{"compound": "ordered GeS₀.₄Se₀.₂Te₀.₄", "space_group": "Cm", "system": "(010) surface, d_slab = 4.0 Å", "method": "MS-PBEl", "remark": "doubtful: it includes the strain energy of another functional's geometry", "γ_surf [J m⁻²]": 0.09}
{"compound": "PtPd2Ag3", "space_group": "P-3m1", "method": "optB86b-vdW", "density of states N(E) averaged over approximately E_F ± 0.4 eV [states/eV per atom]": 0.686}
{"compound": "La2 Pt2 Y1", "space_group": "P4/mbm", "system": "Y(Pt)⁰ center, 30 atoms per supercell, pure elements as reference", "method": "SG4", "remark": "doubtful: it includes the strain energy of another functional's geometry", "formation enthalpy [eV]": 3.18}
{"compound": "ZrTi3N4", "space_group": "I4/mmm", "system": "(100) surface, 10.8 Å film", "method": "r2SCAN+rVV10", "E_vac − E_F [eV]": 2.57}
{"compound": "ordered Hf₀.₂₅Zr₀.₅Ti₀.₂₅N", "space_group": "P4mm", "system": "(110) surface, d_slab = 11.2 Å", "method": "MS-PBEl", "E_vac − E_F [eV]": 2.06}
{"compound": "Cu1 Mo1 Ni1", "space_group": "P6̄m2", "method": "DFT-HSE06", "theoretical electronic band gap [eV]": 0.00}
{"compound": "Zr3Ru2NiGa3", "space_group": "P-62m", "system": "(10-10) surface, 18.4 Å film", "method": "optPBE-vdW", "density of states N(E) averaged over approximately E_F ± 0.2 eV [states/eV per atom]": 0.676}
{"compound": "SrRh2As2", "space_group": "P21/c", "system": "(100) surface, 8.4 Å film", "method": "DFT-HSE06", "theoretical electronic band gap [eV]": 0.00}
{"compound": "Ag2 Ba1 In1 Mg1", "space_group": "I4̄m2", "system": "(100) surface, d_slab = 9.0 Å", "method": "DFT-r2SCAN", "density of states N(E) averaged over approximately E_F ± 0.2 eV [states/eV per atom]": 0.512}
{"compound": "Au1 Pd3 Te8", "space_group": "C2/m", "system": "v(Pd)⁰ center (site 2 of 2), 36-atom supercell", "method": "mBEEF", "density of states N(E) averaged over approximately E_F ± 0.4 eV [states/eV per atom]": 0.497}
{"compound": "ordered BeHg₄Se₃Te₁.₅S₀.₅", "space_group": "C2", "method": "OFR2", "remark": "doubtful: it includes the strain energy of another functional's geometry", "mixing enthalpy with respect to Imm2 BeHg₄Se₃Te₂ and Imm2 BeHg₄Se₃S₂ [meV per atom]": 7.690}
{"compound": "Ag7 Pt1", "space_group": "Fm3̄m", "system": "Nᵢ⁰ center, 32-atom supercell", "method": "DFT-r2SCAN", "density of states N(E) averaged over approximately E_F ± 0.4 eV [states/eV per atom]": 0.268}
{"compound": "Br4 Cl2 Ir1 K2", "space_group": "C2/m", "system": "(001) surface, d_slab = 11.7 Å", "method": "vdW-DF-cx", "net magnetic moment μ [μB per atom]": 0.00}
{"compound": "In2SeS", "space_group": "Pmn21", "method": "DFT-PBEsol", "remark": "doubtful: it relaxed to a cell whose proportions differ from the given one's by over 8%", "average volume per atom [Å^3/atom]": 24.4}
{"compound": "TiNbO4", "system": "(110) film, about 7 Å thick ({100} on the underlying tetragonal axes), with Se for the outermost O", "method": "TM", "theoretical electronic band gap [eV]": 0.00}
{"compound": "W2Mo2Co", "space_group": "Cm", "method": "DFT-PBEsol", "average volume per atom [Å^3/atom]": 14.6}
{"compound": "Ga1 In1 N1 Sb1", "space_group": "Pmn2₁", "method": "DFT (LDA)", "density of states N(E) averaged over approximately E_F ± 0.4 eV [states/eV per atom]": 0.175}
{"compound": "Ce2 N2 Se1", "space_group": "P3̄m1", "system": "(101̄1) surface, d_slab = 15.1 Å", "method": "HSE12s", "ionization energy [eV]": 2.91}
{"compound": "WMoC", "space_group": "Pca21", "method": "DFT-PBEsol", "average volume per atom [Å^3/atom]": 12.3}
{"compound": "ordered BaHf₀.₅Zr₀.₅Sn₂O₇", "space_group": "C2", "method": "DFT-HSE06", "hole effective mass m_h* harmonically averaged over directions [m0]": 2.020, "mixing enthalpy with respect to C2 BaZrSn₂O₇ and C2 BaHfSn₂O₇ [meV per atom]": 0.120}
{"compound": "Ga2 Ge1 Sr2", "space_group": "C2/m", "system": "(010) surface, d_slab = 6.3 Å", "method": "PET-MAD-S 1.6 (machine-learned potential)", "γ_surf [J m⁻²]": 0.78}
{"compound": "Ge2 Hf1 Nb1 Sc2", "space_group": "P4̄m2", "method": "DFT-r2SCAN", "average volume per atom [Å^3/atom]": 19.7}
{"compound": "Co2 Mo1 Rh3 Ru1 Ta1", "space_group": "Pm", "method": "MACE-MPA-0 (machine-learned potential)", "average volume per atom [Å^3/atom]": 13.8}
{"compound": "Ca3Co4Ga2", "space_group": "C2/m", "system": "(010) surface, 4.1 Å film", "method": "DFT-PBEsol", "E_vac − E_F [eV]": 2.73}